Calculated properties

r2SCAN+rVV10 predicts that a slab model of the monoclinic HfO2 (010) surface (P21/c, free-standing, 6 cation layers) (O → NH substitution, 1 per 26 Å² on each side) (remark: not checked against measurements) has a surface energy (mean of both faces, relative to the crystal and free NH3 and H2O at 0 K) of 2.45 J/m2, an energy relative to the bulk monoclinic (P21/c) phase and free NH3 and H2O at 0 K of 671.4 meV per cation and an energy change from the bare film (per O replaced by NH, taking up NH3 and giving off H2O, negative if favorable) of 1.075 eV.
PBEsol on r2SCAN+rVV10 geometries gives a slab model of the monoclinic ZrO2 (100) surface (P21/c, free-standing, 6 cation layers) (O → 2 F substitution, 1 per 28 Å² on each side) (remark: not checked against measurements) a surface energy (mean of both faces, relative to the crystal and free HF and H2O at 0 K) of 0.33 J/m2, an energy relative to the bulk monoclinic (P21/c) phase and free HF and H2O at 0 K of 95.1 meV per cation, an energy change from the bare film (per O replaced by 2 F, taking up HF and giving off H2O, negative if favorable) of -2.190 eV and a magnitude of the difference between its faces' vacuum levels of 0.01 eV.
r2SCAN on r2SCAN+rVV10 geometries gives a free-standing (001) film of 6 cation layers cut from polar orthorhombic (Pca21) Hf0.5Zr0.5O2 (polar axis c, Hf and Zr in alternate planes, at -3% biaxial strain, with 1 × (OH⁻ added on the positive face and H⁺ added on the negative face) per 25 Å² cell) (remark: not checked against measurements) a surface energy (mean of both faces, relative to the equally strained crystal and free H2O at 0 K) of 1.28 J/m2, an energy relative to the bulk monoclinic (P21/c) phase without strain and free H2O at 0 K of 497.5 meV per cation and an energy of the equally strained crystal that it was cut from relative to the bulk monoclinic (P21/c) phase without strain of 165.9 meV per cation.